Calculated properties

formula; symmetry; theory; result
La2Rh6B; Fm-3m, No. 225; r²SCAN; "electron occupation of the 2p subshell per boron atom 2.3; centre of gravity of the occupied B 2p states with respect to the Fermi energy -4.30 eV"
Ca2InTaO6; P21/c; r²SCAN; "electron occupation of the 2p subshell per oxygen atom 5.1; mean energy of the filled oxygen 2p states measured from the valence band edge -1.62 eV"